Task: estimate the DFT-r2SCAN result for Mg replacing Si at the (131) twin boundary in C54-phase TiSi₂ (substituting on the most compressed Si site, one solute atom per 0.73 nm², with a the shortest axis and c the longest) (remark: not checked against measurements).
Answer: segregation energy from a substitutional site in bulk TiSi2 (negative if bound) -0.11 eV